{"compound": "Pd2InF7", "space_group": "P21/c", "method": "r2SCAN meta-GGA", "density [g/cm³]": 5.92, "energy above competing phases [meV/atom]": 51, "cohesive energy [eV/atom]": 3.59}
{"compound": "MgBeTe2", "space_group": "R3m", "method": "r2SCAN+rVV10", "density [g/cm³]": 4.33, "cohesive energy [eV/atom]": 3.33}